DFT results

## (2×1)-reconstructed Si(100) surface with each dimer atom capped by a single H, etch step (*O)(*Si)(*SiH)SiF + HF(g) + H2O(g) → (*Si)(*SiH)SiF2···*OH + H2O(g) (HF adding across the Si-O back bond, with H2O as the proton's relay; O inserted in one of its back bonds), cell area 1.18 nm²
r²SCAN+rVV10 results
ZPE correction to the activation energy from the adsorbed state: -0.03 eV
ΔE_ZPE of the transition state vs. separated reactants: 0.14 eV
zero-point vibrational energy (ZPVE) correction to the coadsorption energy of the two unreacted molecules: 0.17 eV
zero-point correction ΔE_ZPE to the energy of reaction from isolated reactants to isolated products: 0.10 eV